| Formula | System | Method | Remark | Result |
|---|---|---|---|---|
| a bilayer of HfSSe (S-Hf-Se from the bottom) on GaSe in AbbA BaC stacking | sites lettered from the bottom, anions in capitals, strained to a common lattice | LDA | not checked against measurements | perpendicular distance between facing atomic planes of neighbouring layers 3.050 Å; ΔV (top vacuum − bottom vacuum) -114.6 mV; wavenumber of the rigid-layer shear mode 10.7 cm-1; rigid-layer LBM frequency 26.8 cm-1 |
| vertically stacked bilayer of ZrSSe over SnSe₂ (ZrSSe ordered S-Zr-Se from below) in AbC AbC stacking | stacking written from the bottom layer up, anion sites capitalized, lattice mismatch fully accommodated by strain | r2SCAN+rVV10 | not checked against measurements | perpendicular distance between facing atomic planes of neighbouring layers 3.090 Å; ΔV (top vacuum − bottom vacuum) -69.0 mV; wavenumber of the rigid-layer shear mode 15.4 cm-1; rigid-layer LBM frequency 30.6 cm-1; Δn_e transferred from the lower to the upper layer -0.56 ×10¹² cm⁻² |
| bilayer of PtSSe (S-Pt-Se from the bottom) on PtSSe (Se-Pt-S from the bottom) in AcB CaB stacking | atomic planes listed from the bottom, A/B/C for anions and a/b/c for cations | rev-vdW-DF2 | not checked against measurements; sensitive to the choice of valence shells | perpendicular distance between facing atomic planes of neighbouring layers 2.692 Å |
| parallel two-layer stack with SnSe₂ (AbC) below and MgBr₂ (AbC) above | stacking written from the bottom layer up, anion sites capitalized, lattice mismatch fully accommodated by strain | rev-vdW-DF2 | not checked against measurements; sensitive to the choice of valence shells | perpendicular distance between facing atomic planes of neighbouring layers 3.208 Å |
| Janus WSSe homobilayer with atomic sequence S-W-Se-Se-W-S and stacking sequence AbA BcB from bottom to top | vertical pressure P_z = 1 GPa, site labels in bottom-up order, uppercase anions | LDA | not checked against measurements | perpendicular distance between facing atomic planes of neighbouring layers 3.018 Å; ΔV (top vacuum − bottom vacuum) -63.0 mV; wavenumber of the rigid-layer shear mode 19.9 cm-1; rigid-layer LBM frequency 32.2 cm-1; E_VB(K) − E_(VB−1)(K) 84 meV; electrostatic potential offset Δφ of the upper layer relative to the lower (averaged over atomic positions) -59.0 mV |
| antiparallel bilayer of GaSe-type AlSe on ZrS₂ in AbC AccA stacking | stacking written from the bottom layer up, anion sites capitalized, lattice mismatch fully accommodated by strain | LDA | not checked against measurements | perpendicular distance between facing atomic planes of neighbouring layers 2.951 Å; ΔV (top vacuum − bottom vacuum) 135.6 mV; wavenumber of the rigid-layer shear mode 18.3 cm-1; rigid-layer LBM frequency 38.3 cm-1 |
| Janus MoSSe homobilayer with atomic sequence S-Mo-Se-Se-Mo-S and stacking sequence AbA BcB from bottom to top | vertical pressure P_z = 4 GPa, site labels in bottom-up order, uppercase anions | r2SCAN+rVV10 | not checked against measurements | perpendicular distance between facing atomic planes of neighbouring layers 2.946 Å; ΔV (top vacuum − bottom vacuum) -76.2 mV; wavenumber of the rigid-layer shear mode 27.8 cm-1; rigid-layer LBM frequency 49.9 cm-1; E_VB(K) − E_(VB−1)(K) 93 meV; electrostatic potential offset Δφ of the upper layer relative to the lower (averaged over atomic positions) -71.4 mV |
| antiparallel bilayer of WGe2N4 in AbBcBbA BaAcAaB stacking | atomic planes listed from the bottom, A/B/C for anions and a/b/c for cations | rev-vdW-DF2 | not checked against measurements | perpendicular distance between facing atomic planes of neighbouring layers 2.802 Å; wavenumber of the rigid-layer shear mode 18.4 cm-1; rigid-layer LBM frequency 25.5 cm-1 |
| a bilayer of GaSe-type GaInS2 (S-Ga-In-S from the bottom) on GaSe in AbbA BaaB stacking | sites lettered from the bottom, anions in capitals, strained to a common lattice | LDA | not checked against measurements | perpendicular distance between facing atomic planes of neighbouring layers 3.067 Å; ΔV (top vacuum − bottom vacuum) -399.5 mV; wavenumber of the rigid-layer shear mode 14.2 cm-1; rigid-layer LBM frequency 27.7 cm-1 |
| bilayer of GaSe-type Ga2SSe (S-Ga-Ga-Se from the bottom) on SnS2 in AbC AccA stacking | stacking written from the bottom layer up, anion sites capitalized, lattice mismatch fully accommodated by strain | r2SCAN+rVV10 | not checked against measurements | perpendicular distance between facing atomic planes of neighbouring layers 3.129 Å; ΔV (top vacuum − bottom vacuum) 253.1 mV; wavenumber of the rigid-layer shear mode 16.4 cm-1; rigid-layer LBM frequency 30.1 cm-1; Δn_e transferred from the lower to the upper layer -1.62 ×10¹² cm⁻² |
| bilayer of MoSiGeN4 (N-Si-N-Mo-N-Ge-N from the bottom) on WSi2N4 in AbBcBbA BcCaCcB stacking | stacking written from the bottom layer up, anion sites capitalized, lattice mismatch fully accommodated by strain | rev-vdW-DF2 | not checked against measurements | perpendicular distance between facing atomic planes of neighbouring layers 2.995 Å; ΔV (top vacuum − bottom vacuum) -418.4 mV; wavenumber of the rigid-layer shear mode 15.8 cm-1; rigid-layer LBM frequency 28.4 cm-1 |
| parallel-aligned van der Waals bilayer of MoSi₂N₄ with an AbBcBbA bottom layer and a BcCaCcB top layer | vertical pressure P_z = 4 GPa, site labels in bottom-up order, uppercase anions | optB86b-vdW | not checked against measurements | perpendicular distance between facing atomic planes of neighbouring layers 2.719 Å; ΔV (top vacuum − bottom vacuum) 256.9 mV; wavenumber of the rigid-layer shear mode 25.9 cm-1; rigid-layer LBM frequency 50.6 cm-1; electrostatic potential offset Δφ of the upper layer relative to the lower (averaged over atomic positions) 250.5 mV |
| AbC AcB-stacked HfSSe on ZrS₂, with HfSSe ordered Se-Hf-S from the bottom | stacking written from the bottom layer up, anion sites capitalized, lattice mismatch fully accommodated by strain | r2SCAN+rVV10 | not checked against measurements | perpendicular distance between facing atomic planes of neighbouring layers 3.126 Å; ΔV (top vacuum − bottom vacuum) 113.0 mV; wavenumber of the rigid-layer shear mode 15.2 cm-1; rigid-layer LBM frequency 34.1 cm-1; Δn_e transferred from the lower to the upper layer -1.86 ×10¹² cm⁻² |
| a bilayer of α-In2Se3-type In2S3 (fourfold side down) on α-In2Se3-type In2S3 (fourfold side up) in AcBbA BcCaB stacking | at +2% biaxial strain, sites lettered from the bottom, anions in capitals | LDA | not checked against measurements; a layer's own planes slip at some shifts, so it may keep its form only by symmetry | perpendicular distance between facing atomic planes of neighbouring layers 2.777 Å; ΔV (top vacuum − bottom vacuum) 32.4 mV; wavenumber of the rigid-layer shear mode 17.2 cm-1; rigid-layer LBM frequency 27.0 cm-1; electrostatic potential offset Δφ of the upper layer relative to the lower (averaged over atomic positions) 30.6 mV |
| bilayer of GaSe-type Ga2SSe (S-Ga-Ga-Se from the bottom) on GaSe in AbbA BaaB stacking | stacking written from the bottom layer up, anion sites capitalized, lattice mismatch fully accommodated by strain | LDA | not checked against measurements | perpendicular distance between facing atomic planes of neighbouring layers 3.088 Å; ΔV (top vacuum − bottom vacuum) 195.6 mV; wavenumber of the rigid-layer shear mode 13.8 cm-1; rigid-layer LBM frequency 27.1 cm-1 |
| parallel bilayer of GaSe-type AlSe on GaSe in AbbA BccB stacking | stacking written from the bottom layer up, anion sites capitalized, lattice mismatch fully accommodated by strain | LDA | not checked against measurements | perpendicular distance between facing atomic planes of neighbouring layers 3.145 Å; ΔV (top vacuum − bottom vacuum) 29.0 mV; wavenumber of the rigid-layer shear mode 14.4 cm-1; rigid-layer LBM frequency 26.9 cm-1 |
| a bilayer of PtSSe (S-Pt-Se from the bottom) on HfS2 in AbC AcB stacking | sites lettered from the bottom, anions in capitals, strained to a common lattice | rev-vdW-DF2 | not checked against measurements; sensitive to the choice of valence shells | perpendicular distance between facing atomic planes of neighbouring layers 2.934 Å |
| bilayer of GaSe-type GaInTe2 (Te-Ga-In-Te from the bottom) in AbbA BaaB stacking | atomic planes listed from the bottom, A/B/C for anions and a/b/c for cations | LDA | not checked against measurements | perpendicular distance between facing atomic planes of neighbouring layers 3.228 Å; ΔV (top vacuum − bottom vacuum) -207.4 mV; wavenumber of the rigid-layer shear mode 12.7 cm-1; rigid-layer LBM frequency 23.3 cm-1 |